Cs2YbCl4 in I4/mmm, +0.75% biaxial strain in the (001) plane by DFT (PBEsol) (remark: without LO-TO splitting) -> ω_max(Γ) 239 cm^-1
SnMg3SeTe3 in Pmm2 by SevenNet-l3i5 (machine-learned potential) (remark: without LO-TO splitting) -> ω_max(Γ) 231 cm^-1
NbMoPt4 in Pmmm by HSE06 hybrid DFT (remark: without LO-TO splitting) -> ω_max(Γ) 221 cm^-1
Cd2AlNO2 in Cmc21 by r2SCAN meta-GGA (remark: without LO-TO splitting) -> ω_max(Γ) 793 cm^-1
Ga2AlAsSb2 in I-4m2 by PET-OMat-S (machine-learned potential) (remark: without LO-TO splitting) -> ω_max(Γ) 228 cm^-1
ZrTa in P4/nmm by EAM (force field) (remark: without LO-TO splitting) -> ω_max(Γ) 188 cm^-1
Zn2Si in Fm-3m, +2% biaxial strain in (001), no Poisson relaxation by HSE06 hybrid DFT (remark: without LO-TO splitting) -> ω_max(Γ) 208 cm^-1
Al4BSb5 in R3m by PET-MAD-S 1.6 (machine-learned potential) (remark: without LO-TO splitting) -> ω_max(Γ) 527 cm^-1
Lu3LiAl2 in P4/mmm by DFT (PBEsol) (remark: without LO-TO splitting) -> ω_max(Γ) 317 cm^-1
Mg2HfZr7Zn2 in I4mm, +1% [001] uniaxial strain by MACE-MPA-0 (machine-learned potential) (remark: without LO-TO splitting) -> ω_max(Γ) 228 cm^-1
Fr2CsCuF6 in Fm-3m by DFT (PBEsol) (remark: without LO-TO splitting) -> ω_max(Γ) 469 cm^-1
TiNb in Fd-3m by AM05 (remark: without LO-TO splitting) -> ω_max(Γ) 240 cm^-1
IrCo7 in Fm-3m, lattice parameters set to IrRh7 values by HISS (remark: doubtful: the run may have ended in a false, metastable or unconverged electronic or spin state; without LO-TO splitting) -> ω_max(Γ) 274 cm^-1
RbScTe2 in P-3m1 by PET-OMAD-S (machine-learned potential) (remark: without LO-TO splitting) -> ω_max(Γ) 238 cm^-1
Ga4TeS3 in P3m1, -1.5% biaxial strain in the (0001) plane by r2SCAN+D3(BJ) (remark: without LO-TO splitting) -> ω_max(Γ) 351 cm^-1
Sn2Ge5C in Cmm2, -0.8% biaxial strain in the (100) plane by r2SCAN meta-GGA (remark: without LO-TO splitting) -> ω_max(Γ) 505 cm^-1